an O vacancy in amorphous In-Ga-Zn oxide (In:Ga:Zn = 5:1:6) (162-atom sample no. 6) was studied in r2SCAN + transition-state theory (remark: a learned potential made the glass; not checked against measurements), where its log10 of the defect's diffusivity in cm²/s (at 100 °C, Fermi level at the conduction band minimum, with trapping at charge 0) equals -13.4, its log10 of the defect's diffusivity in cm²/s (at 200 °C, Fermi level at the conduction band minimum, with trapping at charge 0) equals -10.9, its log10 of the defect's diffusivity in cm²/s (at 300 °C, Fermi level at the conduction band minimum, with trapping at charge 0) equals -9.3 and its log10 of the defect's diffusivity in cm²/s (at 400 °C, Fermi level at the conduction band minimum, with trapping at charge 0) equals -8.3.
Within r2SCAN on HSE06 geometries, a F interstitial neighboring a N atom occupying an O lattice site in α-quartz SiO2 (charge +1, spin 1/2, about C1 symmetry, nucleus: O with 2 Si at 1.58 to 1.64 Å, 2.63 Å from the atom with the most spin) is found to have a quadrupole coupling eQVzz/h of ¹⁷O of -4.56 MHz and a net spin on the atom (in its Voronoi cell) of 0.025 electrons.
A P atom occupying a B lattice site in cubic BAs (F-43m, cubic) (neutral charge state) was studied in r2SCAN + T-matrix and Boltzmann transport (remark: this method missed its lab check; rough, as its electronic state depends on the k-points), where its lattice thermal conductivity at 300 K (1e17 defects/cm³) equals 1420 W/(m K), its lattice thermal conductivity at 300 K (1e18 defects/cm³) equals 1150 W/(m K), its lattice thermal conductivity at 300 K (1e19 defects/cm³) equals 454 W/(m K) and its lattice thermal conductivity at 300 K (1e20 defects/cm³) equals 96.9 W/(m K).
Within rev-vdW-DF2, SiF3CH3/Ru(0001) is found to have a zero-point energy change on adsorption of 0 eV, a net Bader charge on the adsorbate of -0.08 e, a work function change on adsorption (one adsorbate per 1.02 nm²) of -0.26 eV and a highest harmonic wavenumber of the adsorbate of 3037 cm-1.
the polar orthorhombic Pca21 phase of ZrO2 in which strontium replaces 6.25% of the cations, filling consecutive cation planes normal to c one at a time, and 3.12% of the oxygen atoms are removed for charge balance (σ = 0, Zr30Sr2O62 supercell) was studied in r2SCAN (remark: not checked against measurements), where its mean optical permittivity equals 4.90.
The reaction [C4H9S]* + RuCp2 → C5H5* + [C4H9S]Ru(C5H5) (RuCp2 = bis(cyclopentadienyl)ruthenium) at a full inhibitor layer of butanethiol (bound by BuSH → C4H9S* + ½ H2; 5.6 per nm²) on bare TiN(100) (1.78 nm² cell, gas at 10 Pa) was studied in transition-state theory on rev-vdW-DF2//r2SCAN+rVV10 (remark: not checked against measurements; from a constrained structure, not a true saddle; the final products' energy is unknown; the reference layer relaxed to a lower form; with estimated vibrations), where its log10 of the net rate per site in s⁻¹, ignoring competing reactions (150 °C) equals -80.4, its log10 of the net rate per site in s⁻¹, ignoring competing reactions (250 °C) equals -65.0 and its log10 of the net rate per site in s⁻¹, ignoring competing reactions (350 °C) equals -54.5.
wurtzite Al0.75Sc0.25N alloyed with Lu at 12.5% of the cation sites (no applied stress, one SQS realization with cell contents Al30Sc12Lu6N48) was studied in HSE06 (remark: not checked against measurements), where its lattice constant a equals 3.312 Å and its lattice constant c equals 5.010 Å.
Within LDA, Mo:HfO2, tetragonal P42/nmc, 12.5% cation-site substitution with 6.25% cation-site vacancies as charge compensation (no applied stress, one SQS realization with cell contents Hf26Mo4O64) (remark: not checked against measurements; the tetragonal cell is distorted, and is tetragonal only on average; the atoms moved further after the cell was relaxed, which leaves some stress) is found to have a mean optical permittivity of 5.53.
Within r2SCAN, TaN (P-6m2, hexagonal) (WC structure, sheared on the (11-22) plane in the [11-2-3] direction, all other stresses zero) is found to have a strain normal to the plane (at 1.4% shear strain) of 0.1 %, a strain normal to the plane (at 3.5% shear strain) of 0.3 %, a strain normal to the plane (at 7% shear strain) of 0.8 %, a strain normal to the plane (at 10.5% shear strain) of 1.4 %, a strain normal to the plane (at 14% shear strain) of 2.3 % and a strain normal to the plane (at 17.5% shear strain) of 3.5 %.
Within RPBE//rev-vdW-DF2, an adlayer of CH3C on Si-terminated tetragonal MoSi2(112) (1.24 nm² cell) (remark: not checked against measurements; lies above a mixture of thinner and denser layers in rev-vdW-DF2) is found to have a mean formation energy per adsorbate (4.0 per nm², against CH4(g) and H2(g)) of 2.27 eV.
Within transition-state theory on rev-vdW-DF2//r2SCAN+rVV10, the etch step *CoBr + *Br → CoBr2(g) (the Co is an adatom, and takes Br from the terrace) on Co(0001) with a terrace Br coverage of 1.2 nm⁻² (surface unit cell of 0.84 nm²) (remark: not checked against measurements; a higher saddle may lie on the way; the products lie above the transition state; the saddle may be that of another motion) is found to have a log10 of the rate constant of crossing the barrier in s⁻¹ (25 °C) of 11.5 and a log10 of the rate constant of crossing the barrier in s⁻¹ (250 °C) of 12.1.
Within PBEsol ΔSCF on r2SCAN geometries, a Ge atom occupying a Si lattice site in beta-Si3N4 (P63/m, hexagonal) (charge -2, atom: N with 2 Si at 1.69 Å and 1 Ge at 2.01 Å, 1.8 Å from the defect) (remark: such values missed their lab check) is found to have a core-level N 1s binding-energy shift (relative to the same site in the perfect crystal) of -2.04 eV and a core-level N 1s binding-energy shift (relative to the mean over N's sites in the perfect crystal) of -1.95 eV.
Within r2SCAN, a Ta atom occupying an Al lattice site in α-AlF3 (R-3c, rhombohedral) is found to have a distance from the Ta atom to its nearest neighbour, F (charge -2) of 2.01 Å and a displacement of the Ta atom from the lattice site (charge -2) of 0.61 Å.
CuS2 (Pnnm, orthorhombic) (r²SCAN geometry, c < a < b setting) was studied in HSE06 + Boltzmann transport with a constant mean free path (remark: not checked against measurements), where its transverse orbital magnetoresistance Δρ/ρ (averaged over three axes, with field times mean free path at 100 T nm) equals 0.32 %, its transverse orbital magnetoresistance Δρ/ρ (averaged over three axes, with field times mean free path at 1000 T nm) equals 11 %, its longitudinal orbital magnetoresistance Δρ/ρ (averaged over three axes, with field times mean free path at 100 T nm) equals 0.19 % and its longitudinal orbital magnetoresistance Δρ/ρ (averaged over three axes, with field times mean free path at 1000 T nm) equals 6.3 %.
Within rev-vdW-DF2, HBr adsorbed on the bare (100) facet of Cu (coverage 0.99 per nm², reacted: split into Br (on Cu) and H (on Cu), 1 Br-H bond opened) (remark: the same calculation in r2SCAN+rVV10 missed its lab check; other products may be lower) is found to have a reactive adsorption energy from the gas (negative if exothermic) of -1.76 eV.
A Hf atom (bonded to 6 O at 2.00 to 2.13 Å; 3.8 Å into the amorphous Hf0.5Zr0.5O2 from the SiO2/Hf0.5Zr0.5O2 interface nearest the channel's lower face) in a stack of Hf0.5Zr0.5O2 on SiO2/Si(001) was studied in r2SCAN ΔSCF on HSE06 geometries (remark: atoms' shifts narrowly missed their lab check; one small model of the interface; a final state kept from drawing electrons into an empty level; the frozen core made Hf's shifts 21% too large in test molecules), where its core-level Hf 4f binding-energy shift (relative to the mean line inside the amorphous Hf0.5Zr0.5O2) equals -0.32 eV.
The 13 non-hydroxyl O atoms (those within 4 Å of the defect) at interstitial H (charge -1; as a hydroxyl; nearest metals Ga at 2.3 Å, In at 2.4 Å, Ga at 2.6 Å, Zn at 2.6 Å and In at 2.6 Å) in a-In–Ga–Zn–O with cation ratio In:Ga:Zn = 1:2:1 was studied in r2SCAN (remark: not checked against measurements; a learned potential made the glass; metals trap two of the electrons, and in HSE06 such forms are almost never as stable as charge +1; includes a lasting rearrangement of the glass; without the cell's charged background, about 0.2 eV higher per unit of positive charge), where its mean initial-state O 1s binding-energy shift (relative to the same atoms without the defect) equals -0.03 eV.
Within HSE06 on r2SCAN geometries, a Ga atom (bonded to 4 O; 3.22 Å from the defect) at an O vacancy holding one H (charge -1; as H on metal; the missing O was bonded to 1 Ga and 2 Zn; nearest metals Ga at 1.7 Å, Zn at 1.9 Å, Zn at 2.1 Å, Ga at 3.2 Å and Ga at 3.6 Å) in amorphous InGaZnO4 (remark: such values missed their lab check; a learned potential made the glass; it may ionize in a larger cell; metals trap two of the electrons, and in HSE06 such forms are almost never as stable as charge +1) is found to have a quadrupole coupling C_Q of ⁷¹Ga of -29.7 MHz.
Within ωB97X-D3(BJ), gaseous CoCp(CO)(PH3)⁻ (doublet, anion of: carbonyl(cyclopentadienyl)(phosphine)cobalt) is found to have a zero-point energy of 3.165 eV.
Within r2SCAN, an O interstitial neighboring the vacancy in Si (total magnetic moment 1 μB for q = +1 and 0 μB for q = 0) (remark: a lower electronic state was found; one charge would lose its carrier to a band; such values missed their lab check) is found to have an effective phonon energy (charge +1, along the +1/0 configuration coordinate) of 16 meV, a relaxation energy (charge 0, from the geometry of charge +1) of 0.24 eV, a Huang Rhys factor (charge 0, from the geometry of charge +1) of 22, an effective phonon energy (charge 0, along the +1/0 configuration coordinate) of 11 meV and an emission width at 0 K (electron capture at charge +1) of 0.09 eV.
Within PBEsol, tetragonal (P42/nmc) Hf0.5Zr0.5O2 with Gd on 3.12% of the cation sites and F on 1.56% of the anion sites (stress-free, one quasi-random Zr16Hf15GdO63F cell) (remark: the same calculation in r2SCAN+rVV10 missed its lab check) is found to have an energy relative to the polar Pca21 phase of 48.7 meV per formula unit.
The recoil ejection of HfF from the surface of initially bare monoclinic HfO2(-111), then modified (O replaced by 2 F: 0.8 per nm²) (kick along the outward normal to the group HfF as a whole with ligands that it shared with its neighbours, which has 5 Hf-O, 1 Hf-F and 1 F-Hf bonds to the surface and whose Hf lies 1.23 Å below the highest atom, 1.31 nm² cell at 0 K, one trajectory after a recoil of 19.28 eV) was studied in r2SCAN molecular dynamics (remark: may be off, as the trajectory didn't conserve energy well), where its force pulling the HfF back (at 146.69 fs) equals -0.43 eV/Å, its force pulling the HfF back (at 186.24 fs) equals 0.82 eV/Å, its force pulling the HfF back (at 226.66 fs) equals 1.65 eV/Å, its force pulling the HfF back (at 275.3 fs) equals 1.69 eV/Å and its force pulling the HfF back (at 327.47 fs) equals 3.12 eV/Å.
Within HISS, the O-site F dopant in amorphous InGaZnO (In/Ga/Zn = 3/2/1) (Fermi energy at the conduction band edge, ½F2 and ½O2 reference states, O site formerly bound to Ga (1.82 Å), Zn (1.88 Å), In (2.14 Å)) (remark: a learned potential made the glass; not checked against measurements; one site in one model) is found to have a formation energy (charge +1) of -0.58 eV and a formation energy (charge -1) of 0.69 eV.
Within r2SCAN-D4//PBE0-D3(BJ), the gas-phase reaction SiMe3(NEt2) + NH3 → SiMe3(NH2) + HNEt2 (remark: not checked against measurements) is found to have a reaction enthalpy at 298 K of -5.6 kJ/mol.